Simulation summary

As replacing P (3-fold site) in VNiP [#189] (1 in every 9 substituted) was studied in HSE (remark: doubtful: the cell isn't fully relaxed), where its ΔE_sub equals 1.12 eV.

Within SG4, Cd replacing Rh in L10 VRh (1 in every 16 substituted) (remark: doubtful: it includes the strain energy of another functional's geometry) is found to have a ΔE_sub of 1.55 eV.

P replacing Te (next to 3 Cd and 1 Zn) in ordered Cd0.2Zn0.8Se0.4Te0.6 [#8] (1 in every 9 substituted) was studied in SOGGA (remark: doubtful: it includes the strain energy of another functional's geometry), where its ΔE_sub equals 0.87 eV.

Within GGA-PBEsol, Co replacing Cu in chalcopyrite CuBS2 (1 in every 8 substituted) is found to have a ΔE_sub of 0.85 eV.